Simulation summary

formula & space group & system & theory & least direct gap by G0W0 from r2SCAN [eV] & excess of the least direct gap over the band gap by G0W0 from r2SCAN [eV] & experimental value \\
\hline
TaVO₅ & Pnma, #62 & start: r²SCAN & G₀W₀@r²SCAN & 4.02 & 0.03 & - \\
Zn₃(AsO₄)₂ & R3, #146 & start: r²SCAN & G₀W₀@r²SCAN & 5.42 & 0.00 & - \\
NaSrP & F4̄3m, #216 & - & G₀W₀@r²SCAN & 2.90 & 0.17 & - \\
monoclinic LaTaO₄ & - & - & G₀W₀@r²SCAN & 5.61 & 0.13 & - \\
Cs2Pd3Se4 & Fmmm & start: r²SCAN & G₀W₀@r²SCAN & 2.17 & 0.12 & - \\
P₂O₅ & P4₁2₁2, #92 & - & G₀W₀@r²SCAN & 7.99 & 0.00 & - \\
spinel Y₂CdSe₄ & - & start: r²SCAN & G₀W₀@r²SCAN & 2.02 & 0.00 & - \\
SrTa₂O₆ & Pnma, #62 & start: r²SCAN & G₀W₀@r²SCAN & 5.28 & 0.00 & band gap 4.4 eV (orthorhombic) \\